Calculated properties

Calculations on MnCu4In [P63mc] with r2SCAN yield an In 5p orbital occupancy per atom of 3.0 and a mean energy of the filled indium 5p states measured from the Fermi level of -3.49 eV.
With r2SCAN+U, we obtain for BiMnGaO5 [#55] a Mn NQCC (absolute value) of 24.6 MHz, a highest NQR transition frequency for Mn of 6.98 MHz, a Ga-site V_zz of 6.77 ×10²¹ V/m², a (V_xx − V_yy)/V_zz at the Ga site of 0.19, a Ga NQCC (absolute value) of 28.0 MHz and a highest NQR transition frequency for Ga of 14.1 MHz.